According to LDA, Ti7Cu3Al4 [P4mm] has an electronic DOS in a window of about ±0.4 eV centered on the Fermi energy of 0.979 states/eV per atom. According to mBEEF, Ni6In2SnSb [P-6m2] has an electronic DOS in a window of about ±0.4 eV centered on the Fermi energy of 0.572 states/eV per atom. At the GGA-PBEsol level, Zn substituting for Mg in CaMgIn [I4/mmm] (1 in 10) shows an electronic DOS in a window of about ±0.4 eV centered on the Fermi energy of 0.618 states/eV per atom. According to r²SCAN, NbPt3 [P21/m] has an electronic DOS in a window of about ±0.4 eV centered on the Fermi energy of 0.473 states/eV per atom. According to LDA, NiAs-type AlP [P63/mmc] has an electronic DOS in a window of about ±0.4 eV centered on the Fermi energy of 0.191 states/eV per atom. At the GGA-PBEsol level, a Cd(Zn) center in ScHf2Rh4Zn [R-3m] (1 in 4) shows an electronic DOS in a window of about ±0.4 eV centered on the Fermi energy of 0.556 states/eV per atom. According to r²SCAN+rVV10+SOC, a N(i)^{×} center in Pt2PdSi4 [R-3m] (28-atom cell) has an electronic DOS in a window of about ±0.4 eV centered on the Fermi energy of 0.307 states/eV per atom. According to vdW-DF-cx, Cu3Au-type TiPt3 has an electronic DOS in a window of about ±0.4 eV centered on the Fermi energy of 0.762 states/eV per atom. At the HSE level, an Ag(Ir) center (next to 2 Fe, 8 Ir and 2 Pt) in FeIr6Pt [P4/mmm] (1 in 24) shows an electronic DOS in a window of about ±0.4 eV centered on the Fermi energy of 0.684 states/eV per atom, a near-EF spin polarization of 5.27 %, a total magnetic moment per cell of 14.52 μ_B and a maximum site-projected spin moment of 3.680 μ_B. According to HISS, a Bi(As) center (site 1 of 2) in Y8SiAs4S3 [R-3m] (1 in 8) has an electronic DOS in a window of about ±0.4 eV centered on the Fermi energy of 0.195 states/eV per atom. At the N12 level, In substituting for Ge in CoTl2GeO6 [R3] (1 in 4) shows an electronic DOS in a window of about ±0.4 eV centered on the Fermi energy of 0.390 states/eV per atom, a near-EF spin polarization of -40.75 %, a total magnetic moment per cell of 11.48 μ_B and a maximum site-projected spin moment of 2.538 μ_B. At the BLYP level, a Ni(Ru) center in Mg7Y3Ru [P63/mmc] (1 in 4) shows an electronic DOS in a window of about ±0.4 eV centered on the Fermi energy of 0.703 states/eV per atom. According to r²SCAN+D3(BJ)-ATM+SOC, V substituting for Ti (site 3 of 4) in HfZr3Ti4N8 [R3m] (25% V) has an electronic DOS in a window of about ±0.4 eV centered on the Fermi energy of 0.442 states/eV per atom. According to optB86b-vdW, Al substituting for Ge in Fe5Ge3 [P63/mcm] (1 in 12) has an electronic DOS in a window of about ±0.4 eV centered on the Fermi energy of 0.959 states/eV per atom, a near-EF spin polarization of -54.93 %, a total magnetic moment per cell of 33.95 μ_B and a maximum site-projected spin moment of 2.248 μ_B. According to AM05, a Si(Ge) center (next to 3 Pd) in La2PdCuGe2 [P-6m2] (12.5% Si) (remark: doubtful) has an electronic DOS in a window of about ±0.4 eV centered on the Fermi energy of 0.641 states/eV per atom. According to optB86b-vdW, D019 WCo3 [P63/mmc] has an electronic DOS in a window of about ±0.4 eV centered on the Fermi energy of 0.836 states/eV per atom, a near-EF spin polarization of -4.42 % and a maximum site-projected spin moment of 0.294 μ_B. At the r²SCAN level, Y-124 (Y-124) shows an electronic DOS in a window of about ±0.4 eV centered on the Fermi energy of 0.214 states/eV per atom. According to HSE, LaPd4Al2 [I4/mmm] has an electronic DOS in a window of about ±0.4 eV centered on the Fermi energy of 0.348 states/eV per atom. According to optB88-vdW, Ti substituting for Y (next to 6 Se) in Y4Se3S [Pm-3m] (1 in 16) (remark: doubtful: the average over energy may be far from the value at the Fermi level itself, and can even change the other way) has an electronic DOS in a window of about ±0.4 eV centered on the Fermi energy of 0.543 states/eV per atom. According to rev-vdW-DF2, LaCu2Si2 [Fmmm] has an electronic DOS in a window of about ±0.4 eV centered on the Fermi energy of 0.281 states/eV per atom. At the r²SCAN level, ScPd7P2 [I4/mmm] shows an electronic DOS in a window of about ±0.4 eV centered on the Fermi energy of 0.357 states/eV per atom. At the GGA-PBEsol level, Cu8O7 [I-4m2] (remark: doubtful: it relaxed to a cell whose proportions differ from the given one's by over 8%) shows an electronic DOS in a window of about ±0.4 eV centered on the Fermi energy of 0.608 states/eV per atom, a near-EF spin polarization of -2.72 % and a maximum site-projected spin moment of 0.246 μ_B. According to HSE, a neutral In-on-La antisite in LaAuIn5 [P4/mmm] (28-atom cell) has an electronic DOS in a window of about ±0.4 eV centered on the Fermi energy of 0.383 states/eV per atom. According to GGA-PBEsol, Y3ZnGa2 [P-3m1] has an electronic DOS in a window of about ±0.4 eV centered on the Fermi energy of 0.576 states/eV per atom.